Mn2CrGa (P4/mmm) was studied in r2SCAN, where its size of the Cr NMR quadrupolar coupling C$_Q$ equals 3.37 MHz, its max. NQR freq. (Cr) equals 1.68 MHz, its EFG V$_{zz}$ (Ga) equals 2.02 ×10²¹ V/m², its EFG asymmetry parameter η at the Ga site equals 0.00, its size of the Ga NMR quadrupolar coupling C$_Q$ equals 8.36 MHz and its max. NQR freq. (Ga) equals 4.18 MHz.
Within r2SCAN, CaNi2Ge2 (I4/mmm) is found to have a size of the Ge NMR quadrupolar coupling C$_Q$ of 37.7 MHz and a max. NQR freq. (Ge) of 6.28 MHz.
Within r²SCAN+rVV10, Tl5SbSe4Cl2 (Amm2) is found to have a size of the Cl NMR quadrupolar coupling C$_Q$ of 4.28 MHz and a max. NQR freq. (Cl) of 2.14 MHz.
tetragonal Ba$_4$MnSb$_4$ (P4$_2$/nmc) was studied in r²SCAN+rVV10, where its size of the Mn NMR quadrupolar coupling C$_Q$ equals 12.5 MHz, its max. NQR freq. (Mn) equals 3.74 MHz, its EFG V$_{zz}$ (Sb) equals -7.03 ×10²¹ V/m², its EFG asymmetry parameter η at the Sb site equals 0.79, its size of the Sb NMR quadrupolar coupling C$_Q$ equals 92.2 MHz and its max. NQR freq. (Sb) equals 25.3 MHz.
rhombohedral Ba$_3$In(BO$_3$)$_3$ (R$\bar{3}$) was studied in r2SCAN, where its size of the B NMR quadrupolar coupling C$_Q$ equals 2.63 MHz and its max. NQR freq. (B) equals 1.32 MHz.
Within r²SCAN+U, rhombohedral CuRu$_3$O$_{12}$ (R3c) is found to have a size of the Ru NMR quadrupolar coupling C$_Q$ of 75.7 MHz and a max. NQR freq. (Ru) of 22.2 MHz.
trigonal RbMnAtO$_6$ (P312) was studied in r2SCAN, where its size of the O NMR quadrupolar coupling C$_Q$ equals 7.67 MHz and its max. NQR freq. (O) equals 2.13 MHz.
hexagonal Zr$_3$Ru$_2$RhGa$_3$ (P$\bar{6}$2m) was studied in r2SCAN, where its size of the Ru NMR quadrupolar coupling C$_Q$ equals 108 MHz, its max. NQR freq. (Ru) equals 32.3 MHz, its EFG V$_{zz}$ (Rh) equals 11.4 ×10²¹ V/m², its EFG asymmetry parameter η at the Rh site equals 0.00, its EFG V$_{zz}$ (Ga) equals 3.82 ×10²¹ V/m² and its EFG asymmetry parameter η at the Ga site equals 0.06.
tetragonal LaCuIn$_5$ (P4/mmm) was studied in r2SCAN, where its size of the Cu NMR quadrupolar coupling C$_Q$ equals 2.93 MHz and its max. NQR freq. (Cu) equals 1.47 MHz.
Within r2SCAN, rhombohedral SrCa$_2$MgAg$_4$ (R$\bar{3}$m) is found to have a size of the Ca NMR quadrupolar coupling C$_Q$ of 2.12 MHz, a max. NQR freq. (Ca) of 0.455 MHz, an EFG V$_{zz}$ (Mg) of -0.20 ×10²¹ V/m², an EFG asymmetry parameter η at the Mg site of 0.00, a size of the Mg NMR quadrupolar coupling C$_Q$ of 0.971 MHz and a max. NQR freq. (Mg) of 0.291 MHz.
cubic Ca$_3$GaO (Pm$\bar{3}$m) was studied in r2SCAN, where its size of the Ga NMR quadrupolar coupling C$_Q$ equals 16.0 MHz, its max. NQR freq. (Ga) equals 7.99 MHz, its EFG V$_{zz}$ (O) equals -0.79 ×10²¹ V/m², its EFG asymmetry parameter η at the O site equals 0.00, its size of the O NMR quadrupolar coupling C$_Q$ equals 0.492 MHz and its max. NQR freq. (O) equals 0.148 MHz.
Within r²SCAN+rVV10, monoclinic KNaSnS$_2$ (C2/m) is found to have a size of the Na NMR quadrupolar coupling C$_Q$ of 0.533 MHz, a max. NQR freq. (Na) of 0.275 MHz, an EFG V$_{zz}$ (Sn) of -23.9 ×10²¹ V/m² and an EFG asymmetry parameter η at the Sn site of 0.28.
Within r2SCAN, hexagonal AlHf$_4$N$_2$S (P$\bar{6}$m2) is found to have a size of the N NMR quadrupolar coupling C$_Q$ of 0.022 MHz, a max. NQR freq. (N) of 0.016 MHz, an EFG V$_{zz}$ (S) of 5.67 ×10²¹ V/m², an EFG asymmetry parameter η at the S site of 0.00, a size of the S NMR quadrupolar coupling C$_Q$ of 9.52 MHz and a max. NQR freq. (S) of 4.76 MHz.
monoclinic KZnBP$_2$O$_8$ (C2/c) was studied in r2SCAN, where its size of the B NMR quadrupolar coupling C$_Q$ equals 0.130 MHz and its max. NQR freq. (B) equals 0.066 MHz.
Within r²SCAN+rVV10, rhombohedral SrCaAg$_2$I$_6$ (R$\bar{3}$) is found to have a size of the I NMR quadrupolar coupling C$_Q$ of 360 MHz and a max. NQR freq. (I) of 98.8 MHz.
La2ZnSn (P4/mmm) was studied in r2SCAN, where its size of the Zn NMR quadrupolar coupling C$_Q$ equals 8.10 MHz, its max. NQR freq. (Zn) equals 2.43 MHz, its EFG V$_{zz}$ (Sn) equals -7.42 ×10²¹ V/m² and its EFG asymmetry parameter η at the Sn site equals 0.00.
Within r²SCAN+rVV10, monoclinic Rb$_2$ZnBiH (P2$_1$/m) is found to have a size of the Bi NMR quadrupolar coupling C$_Q$ of 288 MHz, a max. NQR freq. (Bi) of 47.1 MHz, an EFG V$_{zz}$ (H) of 0.61 ×10²¹ V/m², an EFG asymmetry parameter η at the H site of 0.08, a size of the H NMR quadrupolar coupling C$_Q$ of 0.042 MHz and a max. NQR freq. (H) of 0.033 MHz.
Within r²SCAN+U, monoclinic Ba$_2$Bi$_2$CuMgF$_{14}$ (C2/c) is found to have a size of the Bi NMR quadrupolar coupling C$_Q$ of 164 MHz, a max. NQR freq. (Bi) of 26.2 MHz, an EFG V$_{zz}$ (Cu) of -22.5 ×10²¹ V/m², an EFG asymmetry parameter η at the Cu site of 0.06, a size of the Cu NMR quadrupolar coupling C$_Q$ of 120 MHz and a max. NQR freq. (Cu) of 59.8 MHz.
tetragonal HfNiRhZn (I$\bar{4}$m2) was studied in r2SCAN, where its size of the Ni NMR quadrupolar coupling C$_Q$ equals 0.461 MHz, its max. NQR freq. (Ni) equals 0.231 MHz, its EFG V$_{zz}$ (Rh) equals 1.41 ×10²¹ V/m², its EFG asymmetry parameter η at the Rh site equals 0.00, its EFG V$_{zz}$ (Zn) equals -1.27 ×10²¹ V/m² and its EFG asymmetry parameter η at the Zn site equals 0.00.
monoclinic La$_8$CoCu$_2$ (C2/m) was studied in r2SCAN, where its size of the Cu NMR quadrupolar coupling C$_Q$ equals 20.3 MHz and its max. NQR freq. (Cu) equals 11.1 MHz.
orthorhombic Cs$_2$BeSiS$_4$ (Fddd) was studied in r²SCAN+rVV10, where its size of the Be NMR quadrupolar coupling C$_Q$ equals 0.018 MHz, its max. NQR freq. (Be) equals 0.009 MHz, its EFG V$_{zz}$ (Si) equals -0.35 ×10²¹ V/m², its EFG asymmetry parameter η at the Si site equals 0.06, its EFG V$_{zz}$ (S) equals 9.23 ×10²¹ V/m² and its EFG asymmetry parameter η at the S site equals 0.56.
monoclinic KMoO(P$_2$O$_7$) (P2$_1$/c) was studied in r²SCAN+U, where its size of the Mo NMR quadrupolar coupling C$_Q$ equals 1.72 MHz and its max. NQR freq. (Mo) equals 0.476 MHz.
hexagonal HfNiZn (P$\bar{6}$2m) was studied in r2SCAN, where its size of the Zn NMR quadrupolar coupling C$_Q$ equals 3.43 MHz and its max. NQR freq. (Zn) equals 0.944 MHz.
hexagonal KSc(SeO$_3$)$_2$ (P6$_3$mc) was studied in r2SCAN, where its size of the Sc NMR quadrupolar coupling C$_Q$ equals 7.14 MHz and its max. NQR freq. (Sc) equals 1.53 MHz.